Si(111), with one H on each top Si atom, band of the C-H stretch of CH2 bonded to C and N (the higher in wavenumber of 2 such; 3 modes per cell) at the reacting site after the step Si-H* + Hf(NEtMe)4 → Si-Hf(NEtMe)3* + HNEtMe, 1.2 nm² cell; r²SCAN+rVV10 (remark: the product may have lower forms); mean bond length ⟨r⟩ of the stretching bonds: 1.095 Å; longitudinal Cartesian force constant between the bonded atoms: 29.0 eV/Å²
a-SiO2 (4.1 OH/nm²), band of the Si-O stretch of OH bonded to Si (mixed with the motion of the slab's own bonds; the higher in wavenumber of 2 such; one mode per cell) at the reacting site before the step O-H* + Si2Cl6 → O-Si(SiCl3)Cl2* + HCl (SiCl3 = trichlorosilyl), 1.5 nm² supercell; rev-vdW-DF2 (remark: one small patch, and a learned potential made the glass); mean bond length ⟨r⟩ of the stretching bonds: 1.634 Å